The reaction O-H* + MoOF4 → O-MoF4(OH)* on wurtzite CoO(0001) with 5.7 bridging OH per nm² (a model of cobalt's native oxide) (1.40 nm² cell) was studied in optB88-vdW//r²SCAN+rVV10 (remark: r2SCAN+rVV10 missed its lab check on barriers; a higher saddle may lie on the way; includes a rearrangement of the surface; other bonds change too; this method nearly closes the oxide's gap), where its Ea from the adsorbed state equals 1.19 eV.

Within RPBE//r²SCAN+rVV10, the reaction O-H* + Sb(OEt)3 → O-Sb(OEt)2* + EtOH (first ligand exchange) on α-cristobalite SiO2(101) with 4.9 single silanols per nm² (1.63 nm² cell) (remark: r2SCAN+rVV10 missed its lab check on barriers; a lower path may exist) is found to have an activation barrier from the adsorbed state of 0.66 eV, a transition state energy with respect to the isolated reactants of 0.69 eV, a reverse barrier from the adsorbed products of 0.86 eV and an energetic span of the reaction path, desorption included (largest rise from any state to a later one) of 0.69 eV.

Within HSE06-D3(BJ)//r²SCAN+rVV10, the reaction Si2H6(g) → SiH3* + SiH3* (dissociative adsorption) at two bonded surface atoms (bare Ge and bare Ge) on otherwise H-saturated Si(110) (1.25 nm² slab cell) (remark: r2SCAN+rVV10 missed its lab check on barriers) is found to have an activation barrier from the adsorbed state of 0.76 eV, a transition state energy with respect to the isolated reactants of 0.17 eV, an energy barrier of the reverse step of 2.46 eV and an overall activation energy, largest rise from any state to a later one of 0.76 eV.

Within optB88-vdW//r²SCAN+rVV10, the reaction Hf(NMe2)4 → C8H23HfN4* + H* (by C-H scission; Hf(NMe2)4 = tetrakis(dimethylamido)hafnium) on clean TiSi2(001) with the C54 structure (lateral cell area: 1.57 nm²) (remark: r2SCAN+rVV10 missed its lab check on barriers; the slab has a lower form) is found to have an Ea from the adsorbed state of 1.03 eV and a TS energy relative to separated reactants of -2.30 eV.

The reaction OH* + pyrrole → NC4H4* + H2O on a-Al2O3 with an OH site density of 7.2 sites/nm² (lateral cell area: 1.11 nm²) was studied in HSE06-D3(BJ)//r²SCAN+rVV10 (remark: r2SCAN+rVV10 missed its lab check on barriers; includes a surface proton's move; one patch of a glass that a learned potential made; other bonds change too; the slab has a lower form), where its Ea from the adsorbed state equals 1.07 eV.

The reaction C6H6N* + H2O → aniline + OH* at a full inhibitor layer of aniline (bound by aniline + OH* → C6H6N* + H2O; 3.9 per nm²) on a-Ta2O5 with an OH site density of 4.7 sites/nm² (lateral cell area: 1.27 nm²) was studied in rev-vdW-DF2//r²SCAN+rVV10 (remark: r2SCAN+rVV10 missed its lab check on layers' densities and losses; one patch of a glass that a learned potential made; the slab has a lower form), where its Ea from the adsorbed state equals 0.57 eV, its TS energy relative to separated reactants equals -0.22 eV, its E(adsorbed products) − E(separated reactants) equals -1.19 eV, its reaction energy from the separated reactants to the separated products equals 0.02 eV and its by-product desorption energy equals 1.21 eV.

The reaction SiH2(g) → SiH2* (addition to dangling bonds; the Si atom bridges the two sites) at two neighbouring atoms of a step's edge (bare Si and bare Si) on 2×1-reconstructed Si(001) with unrebonded SB steps, otherwise H-terminated (4.73 nm² slab cell) was studied in RPBE//r²SCAN+rVV10 (remark: r2SCAN+rVV10 missed its lab check on barriers; a barrierless path may exist; a spin crossing wasn't calculated; its electronic state is in doubt), where its activation barrier from the adsorbed state equals 0.06 eV.

The reaction Al-N + NH3 → Al-NH2 + H-N of one molecule with one Al-N bond in amorphous phase of AlN (for one 2.06 Å bond chosen for a low-energy transition state, attacked Al bonded to 5 N, leaving N bonded to 4 Al at 99°, 116° and 137° to that bond) was studied in r²SCAN+rVV10 (remark: barely checked against measurements; a learned potential made the glass; other bonds change too; probably about 0.2 eV too low, to judge by coupled cluster on molecules; the search is unsure in glasses with a metal; includes the molecule's move from another atom, where it may react more easily; next to no barrier is left with zero-point energy), where its activation barrier ΔE‡ referenced to the molecule's most stable precursor state at the bond equals 0.04 eV.

The reaction MoO2Cl* + H2 → MoHOCl(OH)* on amorphous TiO2 at 4.1 OH per nm² with surface O-MoO2Cl* formed via O-H* + MoO2Cl2 → O-MoO2Cl* + HCl (lateral cell area: 1.46 nm²) was studied in HSE06-D3(BJ)//r²SCAN+rVV10 (remark: not checked against measurements; one patch of a glass that a learned potential made; the precursor's own reaction is doubtful), where its Ea from the adsorbed state equals 1.62 eV, its TS energy relative to separated reactants equals 1.56 eV and its E(adsorbed products) − E(separated reactants) equals -0.02 eV.

The reaction SiH3(g) + H* → SiH4(g) (abstraction by a radical) at a surface Si atom on H-passivated 4H-SiC(0001) (0.98 nm² slab cell) was studied in rev-vdW-DF2//r²SCAN+rVV10 (remark: r2SCAN+rVV10 missed its lab check on barriers; a barrierless path may exist), where its activation barrier from the adsorbed state equals 0.10 eV, its transition state energy with respect to the isolated reactants equals -0.06 eV, its reverse barrier from the adsorbed products equals 0.18 eV and its energetic span of the reaction path, desorption included (largest rise from any state to a later one) equals 0.13 eV.

Within rev-vdW-DF2//r²SCAN+rVV10, the etch step *CuI + *I → CuI2(g) (the Cu is an adatom, and takes I from the terrace) on Cu(100) + 3.9 I nm⁻² (terrace) (lateral cell area of 1.01 nm²) (remark: not checked against measurements) is found to have an activation energy of 0.01 eV and a reverse barrier from the adsorbed products of 0.03 eV.

The etch step *Si + *NH2 + HCl(g) → *Si-Cl + NH3(g) (HCl turning NH2 into NH3; once the site has reacted with 2 HCl) on pristine β-Si3N4(0001) (periodic slab with a lateral area of 1.50 nm²) was studied in HSE06-D3(BJ)//r²SCAN+rVV10 (remark: not checked against measurements; the surface is metastable, as it has a lower form), where its energy barrier from the adsorbed reactants to the transition state equals 0.56 eV, its barrier height relative to the separated reactants equals -0.20 eV, its reverse barrier from the adsorbed products equals 2.16 eV and its overall reaction barrier, taken as the greatest climb from any state to a later one on the energy profile including desorption equals 2.29 eV.

The reaction C4H4N* + H2 → pyrrole + H* at a full inhibitor layer of pyrrole (bound by pyrrole → C4H4N* + ½ H2; 4.6 per nm²) on bare Mo(110) (1.54 nm² cell) was studied in RPBE//r²SCAN+rVV10 (remark: r2SCAN+rVV10 missed its lab check on layers' densities and losses; a higher saddle may lie on the way), where its Ea from the adsorbed state equals 0.61 eV, its TS energy relative to separated reactants equals 0.66 eV and its largest barrier from a minimum on the path itself equals 1.21 eV.

Within RPBE//r²SCAN+rVV10, the reaction Ru(tmm)(CO)3 → Ru(tmm)(CO)2* + CO (Ru(tmm)(CO)3 = tricarbonyl(trimethylenemethane)ruthenium) on TiN(111) with a full monolayer of O at the next-layer N lattice sites and 1/3 ML H bonded to O (lateral cell area: 0.93 nm²) (remark: r2SCAN+rVV10 missed its lab check on barriers; a structure isn't fully relaxed; an approximate top, which may be no true saddle) is found to have an Ea from the adsorbed state of 1.90 eV and a TS energy relative to separated reactants of 2.14 eV.

The reaction Ru(EtCp)2 → C14H17Ru* + H* (by C-H scission, and then H2O leaves to the gas, taking the surface's OH with it; Ru(EtCp)2 = bis(ethylcyclopentadienyl)ruthenium) on Cu2O(100) with 5.6 bridging OH per nm² (a model of copper's native oxide) (1.43 nm² cell) was studied in rev-vdW-DF2//r²SCAN+rVV10 (remark: r2SCAN+rVV10 missed its lab check on barriers), where its Ea from the adsorbed state equals 1.57 eV and its TS energy relative to separated reactants equals 0.70 eV.

Within rev-vdW-DF2//r²SCAN+rVV10, the etch step *RhF + *F → RhF2(g) (the Rh is an adatom, and takes F from the terrace) on Rh(111) + 1.0 F nm⁻² (terrace) (lateral cell area of 0.99 nm²) (remark: not checked against measurements; a higher saddle may lie on the way; its electronic state is in doubt; r2SCAN+rVV10's magnetism here may be an artefact) is found to have an activation energy of 0.14 eV and a reverse barrier from the adsorbed products of 0.38 eV.